DFT results

The (010) face of BaMg$_2$S$_3$ [Immm] (7.7 Å thick film) was studied in WC, where its conduction band minimum below the vacuum level equals 2.74 eV.
A sheet of PtNiS4 [P2/m] (2 layers) was studied in N12-SX (remark: doubtful: this k-mesh is coarse for a metal), where its conduction band minimum below the vacuum level equals 5.23 eV.
The (010) surface of Ga2AlAs3 [Cc] (10.4 Å film) was studied in LDA, where its conduction band minimum below the vacuum level equals 4.13 eV.
The (110) face of YCuP [I4$_1$md] (5.5 Å thick film) was studied in GGA-PBEsol, where its conduction band minimum below the vacuum level equals 3.41 eV.